{"formula": "(11-20) ordered Mg0.5Zn0.5S surface", "sg": "P3m1, #156", "case": "3.9 Å thick film", "xc": "HSE12", "electron affinity [eV]": 2.66}
{"formula": "(100) Cd2OSe surface", "sg": "Pnma, #62", "case": "9.0 Å thick film", "xc": "r2SCAN+D4", "electron affinity [eV]": 4.63}
{"formula": "NiCuF6 (nickel copper fluoride)", "sg": "R-3, #148", "case": "(11-20) surface, 9.7 Å thick film", "xc": "HSE06", "remark": "doubtful: the run may have ended in a false, metastable or unconverged electronic or spin state", "electron affinity [eV]": 8.64}
{"formula": "KCaSbI6", "sg": "P312", "case": "(11-20) surface, 11.8 Å film", "xc": "r²SCAN", "electron affinity [eV]": 4.28}
{"formula": "GaAl4P4As", "sg": "Cm", "case": "(010) surface, 3.9 Å film", "xc": "PBEsol", "electron affinity [eV]": 3.84}
{"formula": "(11-20) Pb3Se2Te surface", "sg": "P-3m1, #164", "case": "6.6 Å thick film", "xc": "r²SCAN", "electron affinity [eV]": 4.42}
{"formula": "Ba2SrS3 (barium strontium sulfide)", "sg": "P-3m1, #164", "case": "(10-10) surface, 7.6 Å thick film", "xc": "HSE06", "electron affinity [eV]": 2.28}
{"formula": "(11-20) CoPbO6At surface", "sg": "P312, #149", "case": "5.2 Å thick film", "xc": "HSE06", "electron affinity [eV]": 5.42}
{"formula": "(11-20) CdGaSbSe surface", "sg": "R3m, #160", "case": "15.1 Å thick film", "xc": "HSE06", "electron affinity [eV]": 3.85}
{"formula": "BiGaSe3", "sg": "P21/m", "case": "(001) surface, 20.0 Å film", "xc": "LDA", "electron affinity [eV]": 4.02}
{"formula": "VTaO4", "sg": "P21/c", "case": "(001) surface, 10.0 Å film", "xc": "r²SCAN", "electron affinity [eV]": 4.44}
{"formula": "Li5ReN4 (lithium rhenium nitride)", "sg": "Pmmn, #59", "case": "(010) surface, 6.7 Å thick film", "xc": "PBEsol", "electron affinity [eV]": 1.55}
{"formula": "(110) anatase TiO2 surface", "case": "5.3 Å thick film", "xc": "WC", "electron affinity [eV]": 4.40, "experimental value": "TiO2 (anatase, I41/amd): electron affinity 4.1 eV (conduction band minimum relative to vacuum)"}
{"formula": "ScSCl", "sg": "Pmmn, #59", "case": "ultrathin sheet, 1-layer slab", "xc": "HSE06+D3", "electron affinity [eV]": 4.16}
{"formula": "ZnSbI", "sg": "Cmcm, #63", "case": "ultrathin sheet, 2-layer stack", "xc": "rVV10", "electron affinity [eV]": 4.60}
{"formula": "WMo2S5Te", "sg": "Cm, #8", "case": "ultrathin sheet, 1-layer slab", "xc": "vdW-DF-cx", "remark": "doubtful", "electron affinity [eV]": 3.70}
{"formula": "(111) Cs2PoI6 surface", "sg": "Fm-3m, #225", "case": "20.3 Å thick film", "xc": "HSEsol", "electron affinity [eV]": 3.99}
{"formula": "MgBi2O4 (magnesium bismuth oxide)", "sg": "C2/m, #12", "case": "(010) surface, 8.4 Å thick film", "xc": "HSEsol", "electron affinity [eV]": 2.76}
{"formula": "α-PbO2-type SnO2", "sg": "Pbcn", "case": "(110) surface, 11.0 Å film", "xc": "r²SCAN", "electron affinity [eV]": 5.71, "experimental value": "SnO2 (P42/mnm): electron affinity 4.5 eV"}
{"formula": "Li2BaCaP2", "sg": "P-3m1", "case": "(11-20) surface, 4.4 Å film", "xc": "HSE06", "electron affinity [eV]": 2.05}
{"formula": "Hg2As3Br", "sg": "C2/c", "case": "(100) surface, 8.0 Å film", "xc": "PBEsol", "electron affinity [eV]": 3.88}
{"formula": "InSbS2Se", "sg": "P21/m, #11", "case": "ultrathin sheet, 2-layer stack", "xc": "rVV10", "electron affinity [eV]": 4.55}
{"formula": "BaSe2O5", "sg": "C2/c", "case": "sheet, 2 layers", "xc": "LDA", "electron affinity [eV]": 3.17}
{"formula": "Mg3Sn5O8", "sg": "Cmm2", "case": "sheet, 1 layer", "xc": "r2SCAN+D3(BJ)", "remark": "doubtful", "electron affinity [eV]": 2.82}
{"formula": "ZrF4 (zirconium fluoride)", "sg": "P21/c, #14", "case": "(001) surface, 11.5 Å thick film", "xc": "r²SCAN", "electron affinity [eV]": 4.98}
{"formula": "Mn2NiO8 (manganese nickel oxide)", "sg": "P-3, #147", "case": "ultrathin sheet, 1-layer slab", "xc": "r²SCAN", "electron affinity [eV]": 7.03}
{"formula": "B7N4P3", "sg": "Cm, #8", "case": "ultrathin sheet, 1-layer slab", "xc": "r²SCAN", "electron affinity [eV]": 2.86}
{"formula": "HgP2 (mercury phosphide)", "sg": "Pna21, #33", "case": "(100) surface, 4.9 Å thick film", "xc": "HISS", "electron affinity [eV]": 3.27}
{"formula": "InMnI3 (indium manganese iodide)", "sg": "C2/m, #12", "case": "(110) surface, 8.5 Å thick film", "xc": "r²SCAN", "remark": "not the ground state", "electron affinity [eV]": 4.01}
{"formula": "RbKMnF6", "sg": "F-43m", "case": "(110) surface, 8.8 Å film", "xc": "vdW-DF-C09", "electron affinity [eV]": 4.61}
{"formula": "NaLuSe2", "sg": "R-3m", "case": "(11-20) surface, 10.0 Å film", "xc": "AM05", "electron affinity [eV]": 2.71}
{"formula": "LuTeH", "sg": "P-6m2", "case": "(11-20) surface, 5.8 Å film", "xc": "SCAN+rVV10", "electron affinity [eV]": 3.45}